DFT results

crystal  symmetry  functional  mass per unit volume [g cm⁻³]  ΔE vs. competing phases [meV atom⁻¹]  cohesive energy [eV per atom]  D(E_F) [per eV per atom]
LaIrGe2  Cmcm  r²SCAN  9.48  -24  5.60  0.45